Simulation summary

Crystal  System  Theory  Remark  Result
bilayer of MoSiGeN4 (N-Ge-N-Mo-N-Si-N from the bottom) on WSi2N4 sliding from AbBcBbA BaAcAaB to AbBcBbA CbBaBbC stacking  sites labeled bottom to top, uppercase for anions and lowercase for cations, strained to the same lattice parameter  optB86b-vdW  not checked against measurements; this method probably binds layers somewhat too strongly  interlayer binding energy (in AbBcBbA BaAcAaB stacking) 28.72 meV/Å²; sliding barrier (out of AbBcBbA BaAcAaB stacking) 36.35 meV per unit cell; sliding barrier per area (out of AbBcBbA BaAcAaB stacking) 4.890 meV/Å²; sliding barrier (out of AbBcBbA CbBaBbC stacking) 1.09 meV per unit cell
SnSSe/HfSe₂ heterobilayer (SnSSe on top, ordered Se-Sn-S from the bottom) under interlayer sliding from AbC AcB to AbC BaC stacking  sites labeled bottom to top, uppercase for anions and lowercase for cations, strained to the same lattice parameter  LDA  not checked against measurements; the LDA lacks long-range dispersion  binding energy between the layers in the AbC AcB stacking 12.89 meV/Å^2
heterobilayer with ZrS₂ on top of polar CuBiP₂S₆  √3×√3/1×1 supercell, twist angle 30°, polar layer strained to match, its polarization pointing away from ZrS₂, which is on its Cu-free side  optB86b-vdW  not checked against measurements; this method probably binds layers somewhat too strongly  interlayer E_bind 20.53 meV/Å^2
antiparallel bilayer of MoGe2N4 sliding from AbBcBbA BaAcAaB to AbBcBbA CbBaBbC stacking  anion positions in capital letters, lowest atomic plane first  rev-vdW-DF2  not checked against measurements; this method probably binds layers somewhat too strongly  interlayer binding energy (in AbBcBbA BaAcAaB stacking) 23.31 meV/Å²; sliding barrier (out of AbBcBbA BaAcAaB stacking) 40.28 meV per unit cell; sliding barrier per area (out of AbBcBbA BaAcAaB stacking) 5.133 meV/Å²; sliding barrier (out of AbBcBbA CbBaBbC stacking) 1.36 meV per unit cell
parallel bilayer of GaSe-type AlSe on PtSe2 sliding from AbC AbbA to AbC BccB stacking  sites labeled bottom to top, uppercase for anions and lowercase for cations, strained to the same lattice parameter  LDA  not checked against measurements; the LDA lacks long-range dispersion  interlayer binding energy (in AbC AbbA stacking) 10.35 meV/Å²
antiparallel bilayer of CdI2-type ZnBr2 on PtSe2 sliding from AbC AcB to AbC BaC stacking  sites labeled bottom to top, uppercase for anions and lowercase for cations, strained to the same lattice parameter  optB86b-vdW  not checked against measurements; sensitive to the choice of valence shells  binding energy between the layers in the AbC BaC stacking 18.51 meV/Å^2; sliding energy barrier from AbC BaC stacking 14.83 meV per unit cell; areal sliding energy barrier out of AbC BaC stacking 1.238 meV/Å^2; sliding energy barrier from AbC AcB stacking 12.17 meV per unit cell; τ_max for interlayer sliding out of AbC BaC stacking 271 MPa
6-layer stack of BN in Ab Bc Ca Ab Bc Ab stacking  anion positions in capital letters, lowest atomic plane first  r2SCAN+rVV10  not checked against measurements  Eb per interface 21.70 meV/Å^2
monolayer GaSe-type InTe on a polar monolayer of α-In2Se3-type Ga2Se3  √3×√3 on 2×2 cells, rotated by 30°, the polar layer strained to fit, the polar layer's dipole towards GaSe-type InTe, which lies on its fourfold side  rev-vdW-DF2  not checked against measurements; sensitive to the choice of valence shells  interlayer E_bind 12.50 meV/Å^2; vertical distance between the nearest atomic planes of adjacent layers 3.590 Å